Crystal & Space group & Case & Method & Remark & Result \\
\hline
Ga0.35Sc0.65TaO4 & P2/c & random alloy & r²SCAN & - & average nearest-neighbor distance d(Ga–O) 2.01 Å; average nearest-neighbor distance d(Sc–O) 2.11 Å \\
ZrNBr & R3̄m & Zrᵢ & r2SCAN+rVV10 with HSE06 band edges & further charges may be stable & (4+/3+) thermodynamic transition level above the valence band edge 0.89 eV; (4+/3+) thermodynamic transition level below the conduction band edge 1.48 eV; (3+/2+) thermodynamic transition level above the valence band edge 2.00 eV; (3+/2+) thermodynamic transition level below the conduction band edge 0.36 eV \\
NaBr·2H₂O(010) surface & P2₁/c & H-terminated, with O beneath & r2SCAN+rVV10 & - & vertical relaxation of surface hydrogen (negative towards the centre of the slab) -0.17 Å \\
Zr₃Sr₂O₈ & C2/m & V_{O}, site 4i at 0.4 0 0.55 & r2SCAN with HSE06 band edges & further charges may be stable & ZPL position for hole capture by a center of charge +1 3.43 eV; E_rel (h⁺ capture at q = +1) 1.15 eV; avg. phonon energy (h⁺ capture at q = +1) 49 meV; Huang–Rhys factor S (lower bound, hole capture, q = +1) 23.6; classical nonradiative hole-trapping barrier (defect charge +1 before capture) 1.12 eV; peak photon energy emitted if hole capture by the +1 charge state is radiative 2.27 eV \\
Mg₃Cs₄H₁₀ & Cmce & Hᵢ & r2SCAN with HSE06 band edges & - & (+/−) thermodynamic transition level above the valence band edge 2.66 eV; (+/−) thermodynamic transition level below the conduction band edge 1.61 eV \\
diamond-cubic Ge & - & Cu_{Ge} & r2SCAN with HSE06 band edges & further charges may be stable & unpaired electron count at charge -1 0.00; unpaired electron count at charge -2 1 \\
La2C2Cl & C2/c & (001) surface, ending in Cl over La and, on the other side, ending in La over C & r²SCAN & - & mean surface energy γ 1.00 J m-2; azimuthally averaged mean surface stress (tensile > 0) 0.9 N/m \\
sulvanite NbCu₃S₄ & - & Nb_{Cu} & DD-RSH-CAM & - & (2+/+) thermodynamic transition level above the valence band edge 0.23 eV; (2+/+) thermodynamic transition level below the conduction band edge 3.00 eV; (+/0) thermodynamic transition level above the valence band edge 1.43 eV; (+/0) thermodynamic transition level below the conduction band edge 1.79 eV; (0/−) thermodynamic transition level above the valence band edge 2.65 eV; (0/−) thermodynamic transition level below the conduction band edge 0.58 eV \\
Gd₂GeAt₂ & P3̄m1 & - & r2SCAN+rVV10 & - & ΔHf -1.24 eV/atom \\
Sc₃YO(100) surface & P2₁/c & Y-terminated, with Sc beneath & r²SCAN & - & vertical relaxation of surface yttrium (negative towards the centre of the slab) -0.06 Å \\
CsCl-type RhTi(100) surface & - & Ti-terminated, with Rh beneath and, on the other side, Rh-terminated, with Ti beneath & r²SCAN & - & mean surface energy γ 2.37 J m-2; azimuthally averaged mean surface stress (tensile > 0) 1.0 N/m \\
MgCaGe & Pnma & La_{Ca}, in the growth that favours it most & r2SCAN with HSE06 band edges & further charges may be stable & energy of formation for net charge +1 with the electron chemical potential at the VBM 0.05 eV; energy of formation for net charge 0 with the electron chemical potential at the VBM 0.33 eV \\
LiSbF₄(110) surface & P2₁3 & SbF-terminated, with F beneath, from the bulk band edges & r²SCAN & - & EA 2.05 eV \\
AgCoTe4 & C2/m & (20-1) surface, ending in half a plane of Te over Ag and, on the other side, ending in half a plane of Te over Te and Co & r2SCAN+rVV10 & - & mean surface energy γ 0.63 J m-2; azimuthally averaged mean surface stress (tensile > 0) 1.1 N/m \\
HfZrO4 & Pc & Ga on Hf's site next to Y on Zr's site, an ordered alloy & HSE & the host may rearrange around Ga_Hf–Y_Zr(+1) & (+/0) thermodynamic transition level above the valence band edge 0.50 eV; (+/0) thermodynamic transition level below the conduction band edge 5.08 eV \\
BiInSe3 & R3m & - & r2SCAN+rVV10 & - & volume per atom 27.2 A^3/atom \\